Simulation summary

MgSn₂BiAs (space group Cmc2₁) by MACE-MPA-0 (machine-learned potential) → maximum zone-centre phonon frequency ω_max of the modelled cell 208.9 1/cm
Sr₂Cu (space group I4/mmm) by r2SCAN+SOC → volume per atom 35.0 Å³/atom
CsAcTeSe (space group R3m), +0.5% uniaxial strain along [11-20] by GGA-PBEsol (remark: without LO-TO splitting) → top zone-centre optical mode 130 1/cm
SrAg₂PbCl₆ (space group R-3), +1.5% uniaxial strain along [1-100], other dimensions held by HSE (remark: without LO-TO splitting) → top zone-centre optical mode 219 1/cm
ordered AlP₀.₈As₀.₂ (space group I-4), at 2 GPa by RS-DDH → calculated minimum direct band gap 2.599 eV
RuNO₂F₆ (space group Cmmm), at 6 GPa by HSE06+D3(BJ) (remark: without LO-TO splitting) → top zone-centre optical mode 2543 1/cm
Y₂AgGa (space group Amm2) by WC → N(E) within ~0.2 eV of E_F 0.884 states/eV per atom, average electron speed at the Fermi level 2.798 10⁵ m/s
Cd2Zn3O5 (space group Cm) by GGA-PBEsol (remark: doubtful: the gap is so narrow that the bands may be crossed or inverted) → calculated energy band gap 0.05 eV [measured: Cd0.4Zn0.6O (alloy, wurtzite, P63mc): optical gap 2.95 eV (direct, electrodeposited polycrystalline film, optical transmission)]